crystal, method, remark, result
gas-phase reaction Zr(tBu)(NMe2)3 → Zr(NMe2)3 + tBu, a collision-limit estimate on CCSD(T)//PBE0-D3(BJ), not checked against measurements, upper bound on log10(k∞/s⁻¹) at 200 °C -8.9; upper bound on log10(k∞/s⁻¹) at 300 °C -3.8; upper bound on log10(k∞/s⁻¹) at 400 °C -0.2
gas-phase reaction ZnMe2(NMe3) → ZnMe2 + NMe3, a collision-limit estimate on ωB97M-V//PBE0-D3(BJ), not checked against measurements, upper bound on log10(k∞/s⁻¹) at 200 °C 12.9
the gas-phase reaction [InEt]2 → 2 InEt, a collision-limit estimate on PBE0-D3(BJ), not checked against measurements, upper bound on log10(k∞/s⁻¹) at 200 °C 12.8
gas-phase reaction Sc(SMe)3 → Sc(SMe)2 + SMe, a collision-limit estimate on CCSD(T)//PBE0-D3(BJ), not checked against measurements, upper bound on log10(k∞/s⁻¹) at 200 °C -22.7; upper bound on log10(k∞/s⁻¹) at 300 °C -15.5; upper bound on log10(k∞/s⁻¹) at 400 °C -10.4
gas-phase reaction GaBr3(NHMe2) → GaBr3 + HNMe2, a collision-limit estimate on CCSD(T)//PBE0-D3(BJ), not checked against measurements, upper bound on log10(k∞/s⁻¹) at 200 °C 1.4; upper bound on log10(k∞/s⁻¹) at 300 °C 4.4; upper bound on log10(k∞/s⁻¹) at 400 °C 6.5
gas-phase reaction Si(nBu)Cl3 → SiCl3 + nBu, a collision-limit estimate on PBE0-D3(BJ), not checked against measurements, upper bound on log10(k∞/s⁻¹) at 200 °C -20.0; upper bound on log10(k∞/s⁻¹) at 300 °C -12.9; upper bound on log10(k∞/s⁻¹) at 400 °C -7.9
gas-phase reaction TiCp(OMe)3 → Ti(OMe)3 + Cp, a collision-limit estimate on CCSD(T)//PBE0-D3(BJ), not checked against measurements, upper bound on log10(k∞/s⁻¹) at 200 °C -11.6; upper bound on log10(k∞/s⁻¹) at 300 °C -5.7; upper bound on log10(k∞/s⁻¹) at 400 °C -1.6
gas-phase reaction ScCp2(tBu) → ScCp2 + tBu, a collision-limit estimate on r2SCAN-D4//PBE0-D3(BJ), not checked against measurements, upper bound on log10(k∞/s⁻¹) at 200 °C 1.1; upper bound on log10(k∞/s⁻¹) at 300 °C 4.5; upper bound on log10(k∞/s⁻¹) at 400 °C 6.9
gas-phase reaction ZnMe(GeH3) → ZnMe + GeH3, a collision-limit estimate on r2SCAN-D4//PBE0-D3(BJ), not checked against measurements, upper bound on log10(k∞/s⁻¹) at 200 °C -12.4; upper bound on log10(k∞/s⁻¹) at 300 °C -7.1; upper bound on log10(k∞/s⁻¹) at 400 °C -3.5
gas-phase reaction VCl3I → VCl3 + I, a collision-limit estimate on ωB97M-V//PBE0-D3(BJ), "not checked against measurements; unsure, as CCSD(T) disagrees", upper bound on log10(k∞/s⁻¹) at 200 °C 2.9; upper bound on log10(k∞/s⁻¹) at 300 °C 5.3; upper bound on log10(k∞/s⁻¹) at 400 °C 6.9
gas-phase reaction SnCl4(PMe3) → SnCl4 + PMe3, a collision-limit estimate on r2SCAN-D4//PBE0-D3(BJ), not checked against measurements, upper bound on log10(k∞/s⁻¹) at 200 °C 8.0; upper bound on log10(k∞/s⁻¹) at 300 °C 9.8; upper bound on log10(k∞/s⁻¹) at 400 °C 11.0
gas-phase reaction Te(tBu)2 → Te(tBu) + tBu, a collision-limit estimate on ωB97M(2)//PBE0-D3(BJ), not checked against measurements; spin-orbit coupling is treated only roughly, upper bound on log10(k∞/s⁻¹) at 200 °C -1.9; upper bound on log10(k∞/s⁻¹) at 300 °C 2.0; upper bound on log10(k∞/s⁻¹) at 400 °C 4.7
gas-phase reaction Ti(NH2)(OMe)3 → Ti(NH2)(OMe)2 + OMe, a collision-limit estimate on PBE0-D3(BJ), not checked against measurements, upper bound on log10(k∞/s⁻¹) at 200 °C -22.4; upper bound on log10(k∞/s⁻¹) at 300 °C -15.2; upper bound on log10(k∞/s⁻¹) at 400 °C -10.1
gas-phase reaction MoCl5(NMe3) → MoCl5 + NMe3, a collision-limit estimate on PBE0-D3(BJ), not checked against measurements, upper bound on log10(k∞/s⁻¹) at 200 °C 9.5; upper bound on log10(k∞/s⁻¹) at 300 °C 11.0; upper bound on log10(k∞/s⁻¹) at 400 °C 12.1
gas-phase reaction SiCpH3 → SiH3 + Cp, a collision-limit estimate on PBE0-D3(BJ), not checked against measurements, upper bound on log10(k∞/s⁻¹) at 200 °C -12.6; upper bound on log10(k∞/s⁻¹) at 300 °C -7.1; upper bound on log10(k∞/s⁻¹) at 400 °C -3.3
gas-phase reaction MoF5I → MoF5 + I, a collision-limit estimate on ωB97M-V//PBE0-D3(BJ), "not checked against measurements; unsure, as CCSD(T) disagrees; at the collision or kT/h limit", upper bound on log10(k∞/s⁻¹) at 200 °C 13.0; upper bound on log10(k∞/s⁻¹) at 300 °C 13.1; upper bound on log10(k∞/s⁻¹) at 400 °C 13.1